Computed values

Si2CN4 (Aea2), Ta on Si's site by HSE06 -> distance from the Ta atom to its nearest neighbour, N (charge +1) 1.90 Å, displacement of the Ta atom from the lattice site (charge +1) 0.15 Å, distance from the Ta atom to its nearest neighbour, N (charge 0) 1.96 Å, displacement of the Ta atom from the lattice site (charge 0) 0.26 Å, distance from the Ta atom to its nearest neighbour, N (charge -1) 1.79 Å, displacement of the Ta atom from the lattice site (charge -1) 0.29 Å